Calculated properties

compound	symmetry	system	theory	remark	result
tetragonal IrO₂	P4₂/mnm	Sn-on-Ir substitution (Sn(Ir))	PBEsol on r²SCAN geometries	not checked against measurements	solution energy of Sn relative to bulk Sn and bulk Ir -1.90 eV
ScAl	Pm-3m	V on Sc's site	PBEsol on r²SCAN geometries	not checked against measurements	solution energy of V relative to bulk V and bulk Sc 1.54 eV
tetragonal TiAlN₂	I4₁/amd	P at a vacancy trap on the Ti sublattice, P-N coordination number 3, one Al leaves its site to form the antisite Al_Ti, incl. vacancy formation, μ_P from P2(g), μ_Ti from the pure element	r²SCAN+rVV10 on rescaled r²SCAN geometries	not checked against measurements	energy of solution ΔE_sol (ZPE not included) 5.27 eV; solution energy including r2SCAN zero-point energy 5.32 eV
hexagonal HfB₂	P6/mmm	O at a vacancy trap on the Hf sublattice, vacancy creation plus O insertion beside 1 B, H₂O dissociating to supply O and give off H₂, removed Hf at the pure element's chemical potential	r²SCAN+rVV10 on rescaled r²SCAN geometries	not checked against measurements	energy of solution ΔE_sol (ZPE not included) 7.34 eV; solution energy including r2SCAN zero-point energy 7.14 eV
GeSe₂ (amorphous)	-	one Cl2 molecule, site of lowest insertion energy in one supercell, nearest atom of the unperturbed glass 3.47 Å from its center, tightest contact Cl–Se 2.85 Å	r²SCAN+rVV10	not checked against measurements; a learned potential made the glass; for the intact gas, which may also react with the glass	E(host + dissolved gas) − E(host) − E(free gas) -0.60 eV; change in zero-point energy on dissolution 0.02 eV
one extra Tl atom in 7% F fluorosilicate glass (SiOF)	-	charge state +1, E_F at midgap, averaged over the lowest-energy site of each cell	PBEsol on r²SCAN geometries	not checked against measurements; the glass is a bond-switching model	formation energy in the Tl-rich limit (bulk Tl reference) 0.07 eV; solution energy relative to an isolated Tl atom -2.32 eV
HfN	Fm-3m	He trapped at a vacancy of Hf, He next to 6 N, including the vacancy's formation, He taken from He gas, removed Hf referred to the pure element	r²SCAN+rVV10 on rescaled r²SCAN geometries	not checked against measurements	energy of solution ΔE_sol (ZPE not included) 2.24 eV; solution energy including r2SCAN zero-point energy 2.34 eV
tetragonal Ru₂Al₃	I4/mmm	P at a vacancy trap on the Al sublattice, energetically preferred Al site, P adjacent to 5 Ru and 5 Al, includes forming the vacancy, P2 gas as the phosphorus source, removed atom going to pure aluminum	r2SCAN	not checked against measurements	energy of solution ΔE_sol (ZPE not included) -1.05 eV; solution energy E_sol including zero-point energy -1.02 eV
an extra Sn atom in amorphous ZrO2	-	charge 0, mean over cells' lowest sites	PBEsol on r²SCAN geometries	not checked against measurements; a learned potential made the glass	formation energy in the Sn-rich limit (bulk Sn reference) 2.16 eV; solution energy relative to an isolated Sn atom -1.40 eV
Rh atom inserted into amorphous Si₄O₅N₂	-	charge state +1, E_F at midgap, averaged over the lowest-energy site of each cell	r²SCAN+rVV10 on r²SCAN geometries	not checked against measurements; a learned potential made the glass	formation energy in the Rh-rich limit (bulk Rh reference) 2.80 eV; solution energy relative to an isolated Rh atom -2.98 eV
cubic TaC	Fm-3m	Re-on-Ta substitution (Re(Ta))	optB86b-vdW on r²SCAN geometries	not checked against measurements	solution energy of Re relative to bulk Re and bulk Ta 2.86 eV
TiSi₂O₆ (amorphous)	-	one Ar atom, site of lowest insertion energy in one supercell, nearest atom of the unperturbed glass 3.07 Å from its center, tightest contact Ar–O 3.14 Å	r²SCAN+rVV10	not checked against measurements; a learned potential made the glass	E(host + dissolved gas) − E(host) − E(free gas) -0.27 eV; change in zero-point energy on dissolution 0.01 eV
tetragonal Ti₂N	P4₂/mnm	Ar at a vacancy trap on the Ti sublattice, Ar adjacent to 4 N and 5 Ti, E_f(vacancy) included, reference states: Ar gas for the solute, pure Ti for the removed atom	r2SCAN	not checked against measurements	energy of solution ΔE_sol (ZPE not included) 8.21 eV; solution energy E_sol including zero-point energy 8.25 eV
Re atom inserted into amorphous Ru₅₀Zr₅₀	-	relaxed from the largest voids, site-averaged	PBEsol on r²SCAN geometries	not checked against measurements; a learned potential made the glass	formation energy in the Re-rich limit (bulk Re reference) 0.75 eV; solution energy at the saddle point of the lowest-barrier hop, relative to bulk Re 1.80 eV
cubic TiC	Fm-3m	Sb-on-Ti substitution (Sb(Ti))	RPBE on r²SCAN geometries	not checked against measurements	solution energy of Sb relative to bulk Sb and bulk Ti 6.84 eV
MoC	P-6m2	Mn on Mo's site, rich limits set by the pure elements or spontaneous vacancies, ignoring other compounds	RPBE on r²SCAN geometries	not checked against measurements	Mn impurity formation energy in the Mo-rich limit, referenced to bulk Mn 0.98 eV; Mn impurity formation energy in the C-rich limit, referenced to bulk Mn 0.61 eV